Calculated properties

Fe2CoPt3Ni2 in #25 by EAM (force field) => bulk modulus 198 GPa
Co3Ni2Si10 in #166, -3% uniaxial strain along [1-100], other dimensions held by r2SCAN+rVV10 => density of states within about 0.4 eV of the Fermi level 0.202 states/eV per atom
Tl2OsCl3Br3 in #42 by PBE => net magnetic moment 0.22 μB/atom
Sn2S3O12 in R-3 by HSE06@PBE => theoretical smallest direct gap 4.240 eV
Cd6ZnSTe6 in Cm by PBEsol => mean electron effective mass 0.06 m_e
SbFeO3 in #160 by PBEsol (remark: not the ground state) => volume 12.0 Å³/atom
Ba4MgZnAs4 in #23, -2.25% biaxial strain in the (001) plane by PBE => theoretical band gap 0.63 eV
KLiTa2O6 in #155 by rSCAN => hole mass (harmonic mean over directions) 2.037 m_e
PTaO4 in #65, +3% uniaxial strain along [010], other dimensions held by PBEsol => mean distance to the nearest neighbour 1.789 Å, shortest distance from O to its first shell of neighbours 1.706 Å, longest distance from O to its first shell of neighbours 1.764 Å
zinc-blende InAs in F-43m, -1% biaxial strain in the (001) plane by PBE+D3(BJ) => energy relative to the unstrained cell 1.212 meV/atom, mean in-plane stress, positive in tension -0.705 GPa
TaP in P-6m2, -1.2% biaxial strain in the (0001) plane by PBE => density of states within about 0.2 eV of the Fermi level 0.137 states/eV per atom, energy relative to the unstrained cell 4.498 meV/atom, mean in-plane stress, positive in tension -3.710 GPa
Ca3Ag3P2As in P-6, -3% uniaxial strain along [1-100], other dimensions held by PBEsol => energy relative to the unstrained cell 8.199 meV/atom, uniaxial stress, positive in tension -4.501 GPa
CdSn2ZnO4 in #99 by LDA => theoretical band gap 0.95 eV
CoNi3B2 in #42 by PBE => net magnetic moment 0.15 μB/atom
Ge2Si3 in Imm2, +1% uniaxial strain along [001], other dimensions held by r2SCAN => mean electron effective mass 0.27 m_e
fcc Ir in Fm-3m by PET-OMat-S (machine-learned potential) => bulk modulus 334 GPa; vs lab value: bulk modulus = 362 GPa